DFT results

Within rev-vdW-DF2, WMo<sub>3</sub>Te<sub>8</sub> [Pmm2, #25] (+2% axial strain in the [100] direction) is found to have a reciprocal of the direction-averaged inverse hole effective mass of 1.400 m0, an energy relative to the unstrained structure of 3.410 meV/atom and a σ<sub>uniaxial</sub> (tensile > 0) of 2.155 GPa.
Heusler-type Mn<sub>3</sub>Si was studied in PET-OMat-S (machine-learned potential), where its formation energy equals -0.38 eV atom⁻¹. As measured, it has a formation enthalpy of -136.8 kJ/mol.
Within DFT-PBE, Al2B3N4P [Imm2] is found to have a lowest zone-centre optic mode frequency (negative when imaginary) of 208.8 1/cm.
SnGe [C2/m, #12] was studied in DFT-PBEsol, where its unit-cell edge length a equals 6.130 Å, its b lattice parameter equals 5.589 Å, its c-axis lattice parameter equals 6.012 Å, its calculated density equals 7.029 g cm⁻³, its average nearest-neighbor distance ⟨d<sub>NN</sub>⟩ equals 2.730 Å and its conventional unit cell angle β equals 118.6 deg.
15R-SiC (+1.5% isotropic strain within the (0001) plane) was studied in DFT-PBEsol, where its reciprocal of the direction-averaged inverse hole effective mass equals 0.505 m0. Measurements on unstrained SiC (4H, P63mc) find a hole mass of 1 m_e (300 K).
ScGa<sub>2</sub>AlO<sub>6</sub> [Cm, #8] was studied in DFT-PBE (remark: doubtful: it includes the strain energy of another functional's geometry), where its formation energy equals -2.56 eV atom⁻¹.
Within DFT-PBE, TiRuTe [F-43m, #216] (+4.5% isotropic strain within the (111) plane) is found to have a conduction-band effective mass of 0.72 m0.
Within DFT-PBEsol, Hf2NbO6 [P-3m1] (-0.75% uniaxial strain along [1-100]) is found to have a cell volume per atom of 10.4 Å3/atom.
Fe2PtNi2 [Cm] (+3% biaxial strain in the (001) plane) was studied in MACE-MPA-0 (machine-learned potential), where its cell volume per atom equals 12.7 Å3/atom.
TlGaPAs [Pmm2] (+2% uniaxial strain along [001]) was studied in DFT-PBEsol, where its lowest zone-centre optic mode frequency (negative when imaginary) equals 48.47 1/cm.
Lu<sub>3</sub>C<sub>2</sub>I [P-3m1, #164] was studied in DFT-PBE, where its calculated minimum direct band gap equals 0.395 eV.
Within DFT-r2SCAN, Nb<sub>2</sub>WTiO<sub>8</sub> [Pm, #6] (under biaxial strain of +1.6% in the (001) plane, other dimensions fixed) (remark: doubtful) is found to have an energy relative to the unstrained structure of 8.743 meV/atom.